{"formula": "Bi1 O4 Ru1", "sg": "Pbcn", "xc": "r2SCAN", "ΔHf [eV atom⁻¹]": -1.21}
{"formula": "As1 Hf1 Mg2", "sg": "Cmcm", "xc": "r2SCAN+rVV10", "ΔHf [eV atom⁻¹]": -0.35}
{"formula": "ScSn3Bi5", "sg": "P3m1", "xc": "r2SCAN+rVV10", "ΔHf [eV atom⁻¹]": -0.11}
{"formula": "BaFeCo8Si4", "sg": "I4/mcm", "xc": "r2SCAN", "magnetic moment [μ_B/atom]": 0.85}